DFT results

According to the study of doping limits (r2SCAN+rVV10, against HSE06's band edges), rhombohedral ordered CdTe0.8S0.2 (R3m) has a CBM energy minus n-type Fermi-level pinning energy of -0.58 eV, a p-type Fermi level limit above Ev of -0.24 eV and a min(n-type doping limit below CBM, p-type doping limit above VBM) of -0.58 eV.
According to the study of doping limits (r2SCAN, against HSE06's band edges), monoclinic CuCdAlS3 (Cm) has a CBM energy minus n-type Fermi-level pinning energy of 0.53 eV, a p-type Fermi level limit above Ev of -0.06 eV and a larger of the n-type and p-type doping limits of 0.53 eV.
At the the study of doping limits (r2SCAN+rVV10, against HSE06's band edges) level, orthorhombic ordered Sn0.5Ge0.5Se (Pmc21) shows a CBM energy minus n-type Fermi-level pinning energy of 0.35 eV and a p-type Fermi level limit above Ev of -0.17 eV.
At the the study of doping limits (r2SCAN+rVV10, against HSE06's band edges) level, monoclinic BiBO3 (P21/c) shows a CBM energy minus n-type Fermi-level pinning energy of 1.73 eV and a p-type Fermi level limit above Ev of 0.62 eV.
According to the study of doping limits (r2SCAN+rVV10, against HSE06's band edges), zinc blende AlSb has a CBM energy minus n-type Fermi-level pinning energy of 0.00 eV.
According to the study of doping limits (r2SCAN, against HSE06's band edges), monoclinic Na2CN2 (C2/m) has a CBM energy minus n-type Fermi-level pinning energy of 0.42 eV, a p-type Fermi level limit above Ev of 1.23 eV and a larger of the n-type and p-type doping limits of 1.23 eV.
At the the study of doping limits (r2SCAN, against HSE06's band edges) level, Sr5O4 (I4/m) shows a CBM energy minus n-type Fermi-level pinning energy of 0.435 eV and a p-type Fermi level limit above Ev of -0.49 eV.
At the the study of doping limits (r2SCAN, against HSE06's band edges) level, trigonal BaMg2Sb2 (P-3m1) shows a CBM energy minus n-type Fermi-level pinning energy of -0.522 eV and a p-type Fermi level limit above Ev of -0.17 eV.
At the the study of doping limits (r2SCAN+rVV10, against HSE06's band edges) level, rhombohedral K2P (R-3m) shows a CBM energy minus n-type Fermi-level pinning energy of -0.044 eV and a p-type Fermi level limit above Ev of -0.25 eV.
According to the study of doping limits (r2SCAN, against HSE06's band edges), BaAu2As4 (Fddd) has a CBM energy minus n-type Fermi-level pinning energy of -0.31 eV and a p-type Fermi level limit above Ev of -0.66 eV.
At the the study of doping limits (r2SCAN+rVV10, against HSE06's band edges) level, tetragonal Rb2SnTe5 (I4/mcm) shows a CBM energy minus n-type Fermi-level pinning energy of 0.01 eV.
According to the study of doping limits (r2SCAN+rVV10, against HSE06's band edges), monoclinic C4O2N10 (P21/c) has a CBM energy minus n-type Fermi-level pinning energy of 1.61 eV.